| crystal | space group | case | experiment | theory | remark | result |
|---|---|---|---|---|---|---|
| Li₂HgCl₃I | P1 | - | - | DFT (PBEsol) | - | cell volume per atom 27.3 Å³ per atom |
| Sn2Cd2ZnTe5 | R3m | - | - | HISS+SOC | - | calculated minimum vertical band gap 1.432 eV |
| Ag₂SnPbBr₆ | Cm | - | - | HSE06 hybrid DFT | doubtful: it includes the strain energy of another functional's geometry | formation energy referenced to the P1 phases of AgSnBr₃ and AgPbBr₃ 1.800 meV per atom |
| GaSc₄N₅ | I-4 | - | - | DFT (PBEsol) | - | formation enthalpy -1.43 eV/atom |
| RbGaO₂ | I-42d | - | - | evGW0@PBEsol | - | calculated energy gap 5.47 eV |
| YLuGe₂O₇ | C2 | - | - | DFT-LDA | doubtful: it includes the strain energy of another functional's geometry | formation energy referenced to the C2/m phases of Lu₂Ge₂O₇ and Y₂Ge₂O₇ -3.398 meV per atom |
| RuRh2Ag | P3m1 | - | - | DFT-LDA | - | calculated energy gap 0.00 eV |
| In₄PAs₂Sb | P-4m2 | - | - | MS-B86bl | - | formation enthalpy -0.18 eV/atom |
| Mn₂Co | P-3m1 | - | - | SevenNet-l3i5 (machine-learned potential) | doubtful | bulk modulus B 188 GPa |
| KSrRhF₆ | P312 | - | - | r2SCAN meta-GGA | - | crystallographic density Dx 3.825 g/cm^3; mean NN distance 2.104 Å; length of lattice vector a 5.843 Å; c-axis length 5.045 Å; K-site bond length averaged over the 6 nearest neighbours 2.508 Å |
| lithium hexafluoroniobate (LiNbF₆) | Fm-3m | - | - | PBE0 | - | cell volume per atom 15.1 Å³ per atom |
| HfPtSe₃Te | P3m1 | - | - | r2SCAN meta-GGA | - | calculated energy gap 0.16 eV |
| HfRuI₆ | P-31m | +0.75% (0001) biaxial strain | - | DFT-LDA | without LO-TO splitting | highest optical phonon frequency at Γ 214 cm^-1 |
| BaSnN₂ | I-42d | - | - | PBEsol+D3(BJ)-ATM | - | low-frequency dielectric constant 18.1 |
| MgCuZnCdSe₄ | I-4 | under an applied pressure of 2 GPa | - | HSE06 hybrid DFT | - | cell volume per atom 23.9 Å³ per atom |
| platinum diarsenide (PtAs₂) | Pa-3 | - | band gap = 0.8 eV (thermal gap) | r2SCAN meta-GGA | - | calculated energy gap 0.36 eV |